With r²SCAN, we obtain for tetragonal Fe1 Pt4 Zn1 in P4/mmm a calculated band gap of 0.0 eV.
With SevenNet-l3i5 (machine-learned potential), we obtain for GaSc3N3As in P3m1 (remark: doubtful: it relaxed to a cell whose proportions differ from the given one's by over 8%) a mean atomic volume of 16 A^3/atom.